When a neutral B interstitial in NaBH3 (P-1) (60-atom cell) is calculated with TASK, the total spin moment per cell is 1 μB and the highest spin moment of any atom is 0.231 μB.

We ran HSE06+D3 on BiIn2Sb3Te9 (Cm) and found that its average interlayer distance d is 10.24 Å.

When a (10-10)-oriented slab of YPt2Ga (approximately 11 Å thick, indexed in the ordered unit cell, with Ni on the outermost Pt sites) is calculated with hybrid DFT (HSE06), the calculated bandgap is 0.00 eV.

We ran LAK on a neutral Hf vacancy in HfZrAl4 (F-43m) (24-atom cell) and found that its DOS within ~0.4 eV of EF is 0.377 states/eV per atom.